Calculated properties

formula; case; theory; remark; result
gaseous SiH2(NHtBu); name: (tert-butylamido)dihydridosilicon; PBE0-D3(BJ)//ωB97X-D3(BJ); not checked against measurements; "vertical ionization energy 7.12 eV; IE_ad 6.28 eV; vertical EA 0.23 eV; adiabatic electron affinity Eea 0.99 eV; anion VDE 1.71 eV"
gaseous P(OMe)3; name: trimethoxyphosphine; CCSD(T)//ωB97X-D3(BJ); not checked against measurements; "vertical ionization energy 9.25 eV; IE_ad 8.13 eV"
gaseous SnH2(SiH3); name: dihydrido(silyl)tin; CCSD(T)//ωB97X-D3(BJ); not checked against measurements; "vertical ionization energy 7.92 eV; IE_ad 7.20 eV; vertical EA 1.48 eV; adiabatic electron affinity Eea 2.18 eV; anion VDE 2.72 eV"
gaseous AlH2(SiMe3); name: dihydrido(trimethylsilyl)aluminium; B2GP-PLYP-D3(BJ)//ωB97X-D3(BJ); not checked against measurements; "vertical ionization energy 8.73 eV; IE_ad 7.89 eV; vertical EA 0.32 eV; adiabatic electron affinity Eea 0.57 eV; anion VDE 1.13 eV"